1. (221) Cs<sub>3</sub>Lu<sub>2</sub>Ge<sub>3</sub>TaTeO<sub>16</sub> surface in Cm: r²SCAN (remark: may be polar) γ<sub>surf</sub> 0.74 J m-2
2. SrAl<sub>2</sub>As<sub>2</sub> in P6<sub>3</sub>/mmc: r²SCAN V/N 24.8 A^3/atom
3. (001) Ba<sub>4</sub>TiTa<sub>3</sub>O<sub>12</sub> surface in P4/mmm: r²SCAN γ<sub>surf</sub> 1.21 J m-2
4. TiNb4BeZn2 in I4/mcm: GGA-PBEsol total magnetic moment per atom 0.00 μ_B/atom
5. W<sub>4</sub>PCl<sub>11</sub> in C2/m: r²SCAN+U+rVV10 V/N 24.9 A^3/atom
6. AgSi<sub>2</sub>P<sub>3</sub> in Cmc2<sub>1</sub>: HSE06+D3 total magnetic moment per atom 0.00 μ_B/atom
7. gadolinium metaborate in P2<sub>1</sub>/c: r²SCAN total magnetic moment per atom 0.00 μ_B/atom
8. KCuFe(PO<sub>4</sub>)<sub>2</sub> in P2<sub>1</sub>/c: r²SCAN+U K<sub>0</sub> 79 GPa
9. Ba<sub>3</sub>La<sub>2</sub>Ge<sub>2</sub>Se<sub>4</sub> in R-3m: r²SCAN+rVV10 D<sub>calc</sub> 5.61 g/cm^3, energy above the convex hull of competing phases 25 meV atom⁻¹, cohesive energy 5.02 eV/atom, DOS(E<sub>F</sub>) 0.26 per eV per atom
10. HgP<sub>2</sub> in Pna2<sub>1</sub>: r²SCAN+rVV10 K<sub>0</sub> 67 GPa
11. Nb6V3O11 in P1: r²SCAN+DMFT at 600 K with no U on the anions optical absorption edge of the insulator at α = 5 μm⁻¹ from dynamical mean-field theory 1.4 eV, fraction of incident solar energy absorbed by the 200 nm insulating layer in DMFT 70 %, optical absorption coefficient α at λ = 633 nm (DMFT) 18.2 per μm, reflectivity at 633 nm (DMFT) 37 %
12. ZnAlON in I2<sub>1</sub>2<sub>1</sub>2<sub>1</sub>: r²SCANh, of the electrons alone, at long wavelengths birefringence Δn 0.017, optical refractive index 2.013
13. TlAuGeTe<sub>3</sub> in P4/mcc: r²SCAN calculated energy gap 0.49 eV
14. Ni15Zn4As in P4/mmm, (100) surface: r²SCAN γ<sub>surf</sub> 2.11 J m-2
15. Pt<sub>2</sub>ThSe<sub>4</sub> in Cc: r²SCAN+rVV10 K<sub>0</sub> 54 GPa
16. ordered BeAs<sub>0.5</sub>P<sub>0.5</sub> in P2<sub>1</sub>2<sub>1</sub>2<sub>1</sub>: r²SCAN modulus of rigidity 78 GPa, Young's modulus of elasticity 181 GPa
17. Ni<sub>4</sub>Be<sub>4</sub>P in R3m: r²SCAN E<sub>f</sub> -0.43 eV/atom
18. BiCoSe in P213, (210) surface, no spin: r²SCAN+rVV10 γ<sub>surf</sub> 0.99 J m-2
19. NbPTe in Immm: r²SCAN+rVV10 K<sub>0</sub> 92 GPa
20. SrLu<sub>3</sub>GaSiO<sub>9</sub> in P2<sub>1</sub>/c: HSE06 calculated smallest direct band-gap energy E<sub>g</sub>,dir 5.58 eV
21. tantalum(III) fluoride in Pm-3m: LDA (remark: the magnetic order is undecided) maximum local magnetic moment 0.27 μ_B, saturation magnetization 0.00 T, absolute value of the spin polarization at E<sub>F</sub> 0.00 %, energy gain of the FM state over the most stable alternative spin configuration -1 meV per magnetic atom
22. AlC<sub>2</sub>P in P-4m2: r²SCAN average sound velocity v<sub>m</sub> 7.89 km/s, longitudinal sound velocity along the fastest direction 12.58 km/s, min. single-crystal sound speed (all directions) 5.14 km/s, Z<sub>ac</sub> (polycrystalline) 37.7 MRayl, Cahill minimum thermal conductivity κ<sub>min</sub> at 300 K 1.70 W/m·K
23. lithium beryllium silicate in P2<sub>1</sub>/c: r²SCAN phonon thermal conductivity κ<sub>ph</sub> in the direction where it is highest, from the Boltzmann equation with r2SCAN at 300 K 13.73 W/m·K
24. LiNiGa<sub>2</sub> in Fm-3m: r²SCAN+rVV10 width of the photon-energy interval showing hyperbolic behaviour 0.00 eV, chroma C* 15, CIELAB lightness 74, colour coordinate a* -4, b* (yellowness/blueness) -14, plasma energy (minimum over polarisation directions) 7.29 eV